* monoclinic Ca2TaMoO6 (C2/m): r²SCAN+U C46 -20.8 GPa
* orthorhombic SrAu10Al2 (Fmmm): r²SCAN C44 37.6 GPa, C55 23.7 GPa, C66 5.5 GPa